r2SCAN predicts that an O atom (bonded to 4 Ga; 3.02 Å from the defect) at interstitial H (charge +1; as a hydroxyl; nearest metals Ga at 2.4 Å, Ga at 2.5 Å, Ga at 2.6 Å, Ga at 2.6 Å and In at 2.7 Å) in a-InGaZnO (In:Ga:Zn = 1:4:1) (remark: such values missed their lab check; a learned potential made the glass) has a ¹⁷O C_Q of -2.46 MHz and an electric field gradient asymmetry parameter of 0.18.

r2SCAN-D4//PBE0-D3(BJ) predicts that the gas-phase reaction ReO3(OtBu) → ReO3(OH) + Me2C=CH2 (remark: not checked against measurements) has a ΔH(298 K) of reaction of 91.5 kJ mol⁻¹.

a collision-limit estimate on r2SCAN-D4//PBE0-D3(BJ) predicts that the gas-phase reaction GaH2(vinyl) → GaH2 + vinyl (remark: not checked against measurements) has a log10 of the upper-bound first-order rate constant (s⁻¹) in the high-pressure limit at 200 °C of -18.0, a log10 of the upper-bound first-order rate constant (s⁻¹) in the high-pressure limit at 300 °C of -11.7 and a log10 of the upper-bound first-order rate constant (s⁻¹) in the high-pressure limit at 400 °C of -7.3.

scalar-relativistic MP2 gives an isolated pair of neutral Be and Ir atoms (lowest electronic state found, relative to the separate atoms) (remark: not checked against measurements; lacks spin-orbit coupling, which matters here; less sure, as one determinant describes the pair poorly) an interatomic potential at 1.6 Å of -1.978 eV.

r2SCAN-D4//PBE0-D3(BJ) predicts that the gas-phase reaction WO(OiPr)4 → WO(OH)(OiPr)3 + propene (remark: not checked against measurements) has a ΔH(298 K) of reaction of 77.6 kJ mol⁻¹.

optB86b-vdW predicts that a 5-layer stack of WSe2 in AbA CaC BcB CbC BaB stacking (stacking sequence read from the bottom up, capital letters denote anions) (remark: not checked against measurements) has a fixed lattice constant (a = a$_{monolayer}$) of 3.297 Å, an interlayer binding energy per interface of 24.98 meV/Å^2, an electrostatic potential offset between vacuum plateaus (top minus bottom) of 50.9 mV and a P_2D (out of plane, positive upward) of 0.451 pC/m.

r2SCAN molecular dynamics gives the recoil ejection of SiF2 from the surface of F/Si(100) at a coverage of 8.5 nm⁻² (substrate initially bare with p(2×2) buckled dimers) (COM kick to SiF$_2$ along the outward normal, E$_{recoil}$ = 5.12 eV, 2 Si-Si bonds to slab, group's Si at depth 1.49 Å from topmost atom, A$_{cell}$ = 1.18 nm², T = 0 K, one run) (remark: may be off, as the trajectory didn't conserve energy well) a restoring force on SiF$_2$ at 543.79 fs of -0.04 eV/Å.

PBE0-D3(BJ) gives the gas-phase reaction ZnH(NMe2) → ZnH + NMe2 a r(Zn-N), leaving ligand, reactant geometry of 1.802 Å, a total Mayer-Wiberg bond order to the leaving ligand of 0.44, an inverse compliance constant of the breaking bond of 354 N/m, an atoms-in-molecules (AIM) charge on the leaving ligand in the reactant of -0.55 e and a ΔE$_{elec}$ for dissociation into unrelaxed fragments of 293 kJ mol⁻¹.

r2SCAN+rVV10 gives an N atom (in C4H12N2Si; bonded to 2 C and Si, and to Ru of the surface) of reacted SiH2(NMe2)2 (split into C4H13N2Si (on Ru) and H (on Ru)) on clean Ru(0001) surface (θ = 0.99 nm⁻²) (remark: other products may be lower) a nitrogen–carbon bond length of 1.47 Å, a nitrogen–silicon bond length of 1.82 Å, a length of the N-Ru bond to the substrate of 2.23 Å and a height above the topmost non-hydrogen atom of the adsorbate-free surface of 2.3 Å.

LAK with a full core hole on r2SCAN geometries gives an O atom (neighbours Ga at 1.86 Å (which has 5 O), In at 2.10 Å (5 O), In at 2.17 Å (6 O), Ga at 2.31 Å (5 O)) in amorphous ternary oxide containing indium and gallium in a mole ratio of 1 to 1 (undefected host, quenched structure no. 2, broadening width 1 eV, energies corrected to reproduce the experimental peak in ZnO) (remark: such values missed their lab check; a learned potential made the glass) an O K-edge absorption onset at a cross section of 0.25 Mb of 531.80 eV, an O K-edge XAS centroid (528–548 eV) of 538.56 eV, an O K-edge XAS peak position (1st of 3 peaks) of 533.3 eV, an O K-edge NEXAFS peak energy (2nd peak out of 3) of 535.1 eV and an O K-edge photoabsorption peak location (no. 3 of 3) of 538.6 eV.

r2SCAN with semicore states predicts that an O atom (bonded to 3 In at 2.04 to 2.13 Å) (the higher in coupling of 2 such) in low-density amorphous structure of InGaZnO$_4$ at 4.75 grams per cubic centimetre (non-defective cell, melt-quench realization 4) (remark: such values missed their lab check; a learned potential made the glass) has a ¹⁷O C_Q of 5.16 MHz.

HSE06 ΔSCF on r2SCAN+rVV10 geometries predicts that an O atom (in a molecule with no bond to the surface; bonded to C and Si; accepting an H bond from O; one of 2 alike) of intact adsorbed Si(nPr)(OMe)3 on amorphous SiO$_2$ surface with OH at an areal density of 4.1 nm⁻² (θ = 0.69 nm⁻²) (remark: not checked against measurements; one small patch, and a learned potential made the glass; the surface is metastable, as it has a lower form) has a core-level O 1s binding-energy shift (relative to O bonded to C and Si in gaseous Si(nPr)(OMe)3) of 0.37 eV.

r2SCAN-D4//ωB97X-D3(BJ) predicts that the gas-phase dissociative ionization e⁻ + SnH2(NMe3) → SnH(NMe3)⁺ + H + 2 e⁻ (remark: not checked against measurements) has a 0 K thermochemical threshold energy of 8.66 eV.

r2SCAN+rVV10 gives one Pb atom on free-standing graphene with a divacancy whose 4 rim atoms are replaced by N (where it lands) (remark: this method missed its lab check) an absolute out-of-plane displacement from the sheet mid-plane of 1.42 Å.

r2SCAN gives an O atom (bonded to 3 Zn; to 4 Zn without the defect; 3.18 Å from the defect) at an O vacancy (charge +2; the missing O was bonded to 2 Ga and 2 Zn; nearest metals Zn at 1.6 Å, Zn at 2.1 Å, Ga at 2.4 Å, Ga at 2.9 Å and Zn at 3.1 Å) in amorphous Ga-Zn oxide (Ga:Zn = 1:2) (remark: not checked against measurements; a learned potential made the glass; includes a lasting rearrangement of the glass; without the cell's charged background, about 0.2 eV higher per unit of positive charge; with the core hole its sign may differ) an initial-state O 1s core-level shift (CLS) from the mean O binding energy in the defect-free film of -0.56 eV and an initial-state O 1s core-level binding energy shift relative to the same atom in the defect-free structure of -0.51 eV.

scalar-relativistic r2SCAN predicts that an isolated Y⁰–Pt⁰ atom pair (lowest-energy spin-unrestricted solution found) has a N↑ − N↓ at 0.8 Å separation of 3, a N↑ − N↓ at 0.9 Å separation of 1, a N↑ − N↓ at 1 Å separation of 1, a N↑ − N↓ at 1.1 Å separation of 1, a N↑ − N↓ at 1.2 Å separation of 1 and a N↑ − N↓ at 1.3 Å separation of 1.